Calculated properties

1. intermetallic Ba₂Zn₃Ga [Cm]: DFT (r2SCAN) calculated band gap 0.0 eV
2. La₂GaSi₂ (lanthanum gallium silicide) [Immm]: DFT (r2SCAN) energy of formation -0.7 eV per atom
3. KTcP (potassium technetium phosphide) [P4/nmm]: r2SCAN+rVV10 wavelength (dip in reflectance) 540 nm, reflectance (dip in reflectance) 24 %
4. C10H6F3LiN6 [P-1]: DFT (r2SCAN) r2SCAN gap without the coupling 3.76 eV
5. C₅H₁₃N₃O₅ [P2₁]: r2SCAN+rVV10 electrons per atom (filled shells, C 2p) 2.7, band centre from the valence band top (filled shells, C 2p) -4.69 eV, electrons per atom (filled shells, H 1s) 0.6, band centre from the valence band top (filled shells, H 1s) -5.62 eV, electrons per atom (filled shells, O 2p) 4.6, band centre from the valence band top (filled shells, O 2p) -2.76 eV
6. Tl3CeU2Se6 [C2/m]: r2SCAN+rVV10 mean electron mass 22.00 electron masses
7. intermetallic FeRh₅Ir₂ [I4/mmm]: DFT (r2SCAN) mean Bader basin volume (Fe) 10.1 Å³, mean Bader basin volume (Rh) 14.1 Å³, mean Bader basin volume (Ir) 14.7 Å³
8. Sc₂Co₂Ge₂C [C2/m]: DFT (r2SCAN) plasma frequency 2.92 eV, rms Fermi velocity 2.91 ×10⁵ m/s, resistivity times mean free path 17.8 ×10⁻¹⁶ Ω m², lowest plasma frequency 1.97 eV, highest plasma frequency 3.42 eV, resistivity times mean free path along best axis 13.5 ×10⁻¹⁶ Ω m²